DFT results

[PET-OMat-S (machine-learned potential)] Zr2CuAu3 (P4mm): volume per atom = 18.3 Å^3/atom
[r²SCAN] IrRh4Al5 (P4/mmm, no. 123): electronic DOS in a window of about ±0.2 eV centered on the Fermi energy = 0.222 states/eV per atom
[r2SCAN+D3(BJ)] CsScCdCl6 (P312, no. 149), point defect V_Cl^0, 27-atom cell (remark: doubtful: the cell's symmetry or starting geometry may have kept it from a lower structure): maximum site-projected spin moment = 0.308 μB
[AM05] Al6As5Sb (Pm, no. 6): calculated largest gap near E_F = 0.906 eV, calculated energy gap between occupied and unoccupied states = 0.906 eV
[r²SCAN] In2Ga2As3Sb (Pmm2, no. 25), point defect Zn_Ga (next to 4 As), 1 in 8 (remark: doubtful): substitution energy = 0.36 eV
[MACE-MPA-0 (machine-learned potential)] Cs2KInBr4 (P2/m, no. 10), point defect Cs_K^0, 32-atom cell, from the pure elements: energy of formation = -0.04 eV
[GGA-PBEsol] Mg2NiCu (Fm-3m, no. 225), (110) surface, 8.7 Å film: surface energy γ = 1.17 J/m2
[GGA-PBEsol] BiGaTeO6 (P312, no. 149), (11-20) surface, 7.8 Å film: electron affinity = 5.17 eV
[r2SCAN+rVV10] Ta3NbV2C6 (P3m1, no. 156), point defect Mn_V (site 2 of 2), 1 in 8 (remark: doubtful): substitution energy = 1.58 eV
[r²SCAN] SrYZn2Ga2 (P-3m1): unit-cell parameter a = 4.463 angstrom, c = 7.768 angstrom, ρ_calc = 5.537 g/cm^3, mean NN distance = 2.794 angstrom, shortest interatomic distance d_min = 2.577 angstrom
[LDA] CaZn2Ga3 (P6/mmm, no. 191), point defect In_Zn, 1 in 12: electronic DOS in a window of about ±0.4 eV centered on the Fermi energy = 0.363 states/eV per atom
[rVV10] ZrTiSnS6 (R3), sheet, 2 layers (remark: doubtful: the cells may differ in a second way, such as a distortion that only some of them made, so their differences needn't come from the stated change): IP = 6.63 eV
[GGA-PBEsol] Ti4Cu2Al3Pt (Amm2): volume per atom = 14.6 Å^3/atom
[GGA-PBEsol] Zn2PCl (I-42d, no. 122): volume per atom = 21.3 Å^3/atom
[r²SCAN] Ti4Rh5Cu (P4/mmm), Au substituting for Cu, 1 in 4: electronic DOS in a window of about ±0.4 eV centered on the Fermi energy = 0.802 states/eV per atom
[GGA-PBEsol] MoIr3Co2 (P-1, no. 2): electronic DOS in a window of about ±0.4 eV centered on the Fermi energy = 1.083 states/eV per atom, electron spin polarization in an energy window around E_F = -18.31 %, Hill-averaged shear modulus G_H = 166.4 GPa, isotropic Young's modulus in the Voigt–Reuss–Hill (VRH) scheme = 423.6 GPa, maximum site-projected spin moment = 0.991 μB, Poisson's ratio (Hill) = 0.273
[SG4] CaCu2GeS4 (I-42m, no. 121), (100) surface, 14.5 Å film: calculated band gap = 1.24 eV
[optB88-vdW] ZrV2O7 (Pa-3), Ir substituting for Zr, 1 in 4: total spin magnetic moment of the cell = 1 μB, maximum site-projected spin moment = 0.497 μB
[WC] BaPb3O4 (Pm, no. 6) (remark: doubtful: it includes the strain energy of another functional's geometry): E_mix (ref. PbO and BaO, both Pbcm) = -37.64 meV per atom
[r²SCAN] Ga3N2P (C2), (100) surface, 5.1 Å film: surface energy γ = 1.15 J/m2
[r²SCAN] ZrTiV3Ir (R3m): ρ_calc = 8.535 g/cm^3, mean NN distance = 2.691 angstrom, mean bond length at the Zr site for 16-fold coordination = 3.028 angstrom, mean bond length at the Ti site for 16-fold coordination = 3.027 angstrom
[r2SCAN+SOC] RhPt4Al5 (P4/m, no. 83), (101) surface, 8.5 Å film (remark: doubtful: it includes the strain energy of another functional's geometry): surface energy γ = 1.61 J/m2
[HSE] UFeSi (Pnma, no. 62): electronic DOS in a window of about ±0.4 eV centered on the Fermi energy = 0.931 states/eV per atom
[HSE] Zn2SiO4-II, point defect Mo_Zn, 1 in 16: unit-cell parameter a = 7.091 angstrom, c = 6.451 angstrom, average bond length at the dopant site (4 nearest neighbors) = 2.121 angstrom, volumetric strain based on volume per atom = 1.409 %